Compound, Space group, System, experiment, Method, Result
hexagonal Mo1 S2 Se2 W1, "P-6m2, No. 187", 2 + 2 superlattice, -, rVV10, ρ 6.977 g/cm^3; avg. NN distance rNN 2.504 Å; lattice constant a 3.279 Å; lattice parameter c 12.83 Å; average distance between Se and its 3 nearest neighbours 2.554 Å; average distance between S and its 3 nearest neighbours 2.455 Å
Hf2ZrCBN, Pc, 2 + 2 superlattice, -, PBEsol, ρ 10.71 g/cm^3; avg. NN distance rNN 2.280 Å; lattice constant a 8.022 Å; lattice parameter b 6.602 Å; lattice parameter c 5.682 Å; conventional unit cell angle β 90.21 degrees
trigonal Hg2 Se1 Te1, "P3m1, No. 156", 4 + 4 superlattice, -, r2SCAN, ρ 7.737 g/cm^3; avg. NN distance rNN 2.749 Å; lattice constant a 4.515 Å; lattice parameter c 29.55 Å; average distance between Se and its 4 nearest neighbours 2.718 Å; average distance between Te and its 4 nearest neighbours 2.820 Å
cubic H3 In1 Mg1, "Pm-3m, No. 221", -, -, PBE, ρ 3.733 g/cm^3; avg. NN distance rNN 2.157 Å; lattice constant a 3.984 Å; average distance between In and its 12 nearest neighbours 2.817 Å
NaLiBi2Te4, I-4m2, 1 + 1 superlattice, -, r2SCAN, ρ 6.356 g/cm^3; avg. NN distance rNN 3.121 Å; lattice constant a 6.241 Å; lattice parameter c 12.86 Å; average distance between Na and its 6 nearest neighbours 3.177 Å; average distance between Li and its 6 nearest neighbours 3.164 Å
tetragonal Ge1 Pt2 Si1 Ti2, "P-4m2, No. 115", 1 + 1 superlattice, -, LDA, ρ 9.749 g/cm^3; avg. NN distance rNN 2.524 Å; lattice constant a 4.132 Å; lattice parameter c 5.851 Å; average distance between Ge and its 4 nearest neighbours 2.555 Å; average distance between Si and its 4 nearest neighbours 2.509 Å
tetragonal O3 Sr1 Ti1, "P4mm, No. 99", -, "O3 Sr1 Ti1 (cubic, Pm-3m): density = 5.15 g/cm³", PBE, ρ 4.944 g/cm^3; avg. NN distance rNN 2.080 Å; lattice constant a 3.934 Å; lattice parameter c 3.981 Å; average distance between Sr and its 12 nearest neighbours 2.795 Å
orthorhombic As2 Cr1 Mn1 Ni2, "Pmm2, No. 25", 1 + 1 superlattice, -, PBEsol, ρ 8.140 g/cm^3; avg. NN distance rNN 2.343 Å; lattice constant a 3.545 Å; lattice parameter b 3.566 Å; lattice parameter c 6.038 Å; average distance between Mn and its 9 nearest neighbours 2.484 Å
TaNbO4F2, P4/mmm, 1 + 1 superlattice, -, PBEsol, ρ 5.159 g/cm^3; avg. NN distance rNN 1.952 Å; lattice constant a 5.454 Å; lattice parameter c 4.068 Å; average distance between Ta and its 6 nearest neighbours 1.966 Å; average distance between Nb and its 6 nearest neighbours 1.960 Å
cinnabar-type CdTe, P3221, -, CdTe (F-43m): density = 5.85 g/cm³ (300 K), PBE, ρ 6.176 g/cm^3; avg. NN distance rNN 2.893 Å; lattice constant a 4.618 Å; lattice parameter c 10.48 Å; average distance between Cd and its 2 nearest neighbours 2.893 Å
tetragonal Al2 As1 Sb1, "P-4m2, No. 115", 2 + 2 superlattice, -, PBEsol, ρ 4.004 g/cm^3; avg. NN distance rNN 2.549 Å; lattice constant a 4.197 Å; lattice parameter c 11.80 Å; average distance between Sb and its 4 nearest neighbours 2.636 Å; average distance between As and its 4 nearest neighbours 2.499 Å
HfZrSO, P-6m2, 2 + 2 superlattice, -, PBEsol, ρ 9.213 g/cm^3; avg. NN distance rNN 2.418 Å; lattice constant a 3.180 Å; lattice parameter c 13.08 Å; average distance between Zr and its 6 nearest neighbours 2.473 Å; average distance between Hf and its 6 nearest neighbours 2.447 Å
orthorhombic Al1 Ga1 In1 N3, "Pmm2, No. 25", 2 + 2 superlattice, -, PBE, ρ 5.559 g/cm^3; avg. NN distance rNN 1.967 Å; lattice constant a 3.279 Å; lattice parameter b 9.898 Å; lattice parameter c 9.334 Å; average distance between Ga and its 4 nearest neighbours 1.974 Å
PtRuNi2Si2Ge2, P1, 2 + 2 superlattice, -, PBE, ρ 9.010 g/cm^3; avg. NN distance rNN 2.378 Å; lattice constant a 5.516 Å; lattice parameter b 6.245 Å; lattice parameter c 6.580 Å; average distance between Si and its 8 nearest neighbours 2.499 Å
monoclinic Al1 As2 B1 Ga2 N2, "Pc, No. 7", 2 + 2 superlattice, -, PBEsol, ρ 5.086 g/cm^3; avg. NN distance rNN 1.884 Å; lattice constant a 5.643 Å; lattice parameter b 6.941 Å; lattice parameter c 5.919 Å; conventional unit cell angle β 90.42 degrees
monoclinic Bi1 O6 Pb1 Sr1 Ta1, "Cm, No. 8", 1 + 1 superlattice, -, PBEsol, ρ 7.854 g/cm^3; avg. NN distance rNN 2.083 Å; lattice constant a 6.289 Å; lattice parameter b 6.451 Å; lattice parameter c 8.197 Å; conventional unit cell angle β 96.88 degrees
trigonal O3 Sc1 Y1, "P3m1, No. 156", 1 + 1 superlattice, "O3 Sc1 Y1 (perovskite, Pnma): density = 4.931 g/cm³ (from unit-cell volume)", PBEsol, ρ 5.019 g/cm^3; avg. NN distance rNN 2.150 Å; lattice constant a 3.507 Å; lattice parameter c 5.648 Å; average distance between Y and its 7 nearest neighbours 2.313 Å; average distance between Sc and its 7 nearest neighbours 2.260 Å
orthorhombic C2 Hf1 N2 Zr3, "Cmmm, No. 65", 1 + 1 superlattice, -, r2SCAN, ρ 8.430 g/cm^3; avg. NN distance rNN 2.302 Å; lattice constant a 6.557 Å; lattice parameter b 9.250 Å; lattice parameter c 3.275 Å; average distance between N and its 6 nearest neighbours 2.316 Å
monoclinic Hf1 O4 Ti1, "P2/c, No. 13", 2 + 2 superlattice, Hf1 O4 Ti1 (Pbcn): density = 7.21 g/cm³, LDA, ρ 6.537 g/cm^3; avg. NN distance rNN 1.931 Å; lattice constant a 5.421 Å; lattice parameter b 5.433 Å; lattice parameter c 5.681 Å; conventional unit cell angle β 118.2 degrees
orthorhombic Al1 Ga1 Hf4 Pt2, "Pmmm, No. 47", 1 + 1 superlattice, -, r2SCAN, ρ 13.88 g/cm^3; avg. NN distance rNN 2.880 Å; lattice constant a 3.140 Å; lattice parameter b 3.920 Å; lattice parameter c 11.68 Å; average distance between Ga and its 12 nearest neighbours 2.954 Å
TaNbRe2, C2/m, -, -, r2SCAN, ρ 16.62 g/cm^3; avg. NN distance rNN 2.742 Å; lattice constant a 5.552 Å; lattice parameter b 8.930 Å; lattice parameter c 2.773 Å; conventional unit cell angle β 110.0 degrees
Cd3ZnTeSSe2, Pm, 3 + 3 superlattice, -, PBEsol, ρ 5.544 g/cm^3; lattice constant a 6.933 Å; lattice parameter b 4.242 Å; lattice parameter c 22.00 Å; conventional unit cell angle β 90.01 degrees; average distance between S and its 4 nearest neighbours 2.496 Å
Hf2S2TeSe, P3m1, 1 + 1 superlattice, -, PBE+D3(BJ), ρ 7.269 g/cm^3; avg. NN distance rNN 2.612 Å; lattice constant a 3.683 Å; lattice parameter c 12.20 Å; average distance between Se and its 3 nearest neighbours 2.673 Å; average distance between Te and its 3 nearest neighbours 2.881 Å
CaLaBi, I4/mmm, 1 + 1 superlattice, -, PBEsol, ρ 6.627 g/cm^3; avg. NN distance rNN 3.302 Å; lattice constant a 4.720 Å; lattice parameter c 17.45 Å; average distance between La and its 5 nearest neighbours 3.399 Å; average distance between Ca and its 5 nearest neighbours 3.322 Å